Computed values

formula  symmetry  system  method  result
TlSe-type thallium indium telluride  -  -  HSE06 with spin-orbit coupling where it matters, at 300 K  electron density-of-states effective mass (HSE06) 0.86 m_e
antimony trichloride difluoride  I-4, #82  -  HSE06 with spin-orbit coupling where it matters, at 300 K  electron density-of-states effective mass (HSE06) 0.76 m_e
corundum-type indium sulphide  -  -  HSE06 with spin-orbit coupling where it matters, at 300 K  electron density-of-states effective mass (HSE06) 0.11 m_e
AgInSnS4 (silver indium tin sulfide)  Imma, #74  -  HSE06 with spin-orbit coupling where it matters, at 300 K  electron density-of-states effective mass (HSE06) 0.18 m_e
BaAu2SnS4 (barium gold tin sulfide)  C222_1, #20  -  HSE06 with spin-orbit coupling where it matters, at 300 K  electron density-of-states effective mass (HSE06) 0.40 m_e
chalcopyrite AISe  -  -  HSE06 with spin-orbit coupling where it matters, at 300 K  electron density-of-states effective mass (HSE06) 0.10 m_e
AgCd2AlS4 (silver cadmium aluminum sulfide)  I-42m, #121  -  HSE06 with spin-orbit coupling where it matters, at 300 K  electron density-of-states effective mass (HSE06) 0.21 m_e
Be2Ge2Sb3P  C2, #5  carriers: both  HSE06 with spin-orbit coupling where it matters, at 300 K  electron density-of-states effective mass (HSE06) 0.34 m_e; hole density-of-states effective mass (HSE06) 0.25 m_e
chalcopyrite zinc germanium diphosphide  -  carriers: electrons  HSE06 with spin-orbit coupling where it matters, at 300 K  electron density-of-states effective mass (HSE06) 0.99 m_e
Bi3ScMo2O12 (bismuth scandium molybdenum oxide)  C2/c, #15  -  HSE06 with spin-orbit coupling where it matters, at 300 K  electron density-of-states effective mass (HSE06) 7.06 m_e
orthorhombic perovskite calcium titanium trioxide  -  carriers: electrons  HSE06 with spin-orbit coupling where it matters, at 300 K  electron density-of-states effective mass (HSE06) 1.29 m_e
chalcopyrite SnMgAs2  -  -  HSE06 with spin-orbit coupling where it matters, at 300 K  electron density-of-states effective mass (HSE06) 0.10 m_e
spinel zinc indate  Fd-3m, #227  -  HSE06 with spin-orbit coupling where it matters, at 300 K  electron density-of-states effective mass (HSE06) 0.24 m_e
In3SnI5 (indium tin iodide)  P2_12_12_1, #19  -  HSE06 with spin-orbit coupling where it matters, at 300 K  electron density-of-states effective mass (HSE06) 1.72 m_e
Tl3GeTe3  P-1  -  HSE06 with spin-orbit coupling where it matters, at 300 K  electron density-of-states effective mass (HSE06) 0.48 m_e
ZnIn2Te4  I-4  -  HSE06 with spin-orbit coupling where it matters, at 300 K  electron density-of-states effective mass (HSE06) 0.14 m_e
ZnGaAsS  R3m  -  HSE06 with spin-orbit coupling where it matters, at 300 K  electron density-of-states effective mass (HSE06) 0.14 m_e
half-Heusler PtTiGe  F-43m, #216  -  HSE06 with spin-orbit coupling where it matters, at 300 K  electron density-of-states effective mass (HSE06) 3.03 m_e
BiSb3F20  C2, #5  -  HSE06 with spin-orbit coupling where it matters, at 300 K  electron density-of-states effective mass (HSE06) 2.25 m_e
Hg5Te4S  P3m1, #156  carriers: electrons  HSE06 with spin-orbit coupling where it matters, at 300 K  electron density-of-states effective mass (HSE06) 0.54 m_e
BeAg2SiS4  I-4, #82  -  HSE06 with spin-orbit coupling where it matters, at 300 K  electron density-of-states effective mass (HSE06) 0.29 m_e
CuAu-I ordered GaInAs2  -  -  HSE06 with spin-orbit coupling where it matters, at 300 K  electron density-of-states effective mass (HSE06) 0.04 m_e